Calculated properties

Compound; System; Functional; Remark; Result
Ga-Zn-O in the amorphous phase (Ga:Zn at. ratio 1:5); Zn atom (bonded to 4 O at 1.96 to 1.99 Å), pristine, quenched model 3; LAK on r2SCAN geometries; "such values missed their lab check; a learned potential made the glass"; C_Q(⁶⁷Zn) 31.4 MHz
amorphous InGaZnO4; "Zn atom (bonded to 5 O; 3.26 Å from the defect) at an O vacancy with one H 2.3 Å away (charge +1; as H on metal; the missing O was bonded to 1 In, 1 Ga and 2 Zn; the metals nearest to the vacant site are Ga at 2.0 Å, Zn at 2.2 Å, Zn at 2.4 Å, In at 3.0 Å and Ga at 3.1 Å)"; DFT (r2SCAN); "such values missed their lab check; a learned potential made the glass"; "C_Q(⁶⁷Zn) 16.1 MHz; EFG asymmetry parameter η 0.53"